First-principles data

Calculations on the (10-10) surface plane of hexagonal Hf2GaC [P6_3/mmc] with r2SCAN yield a γ_surf of 1.96 J/m².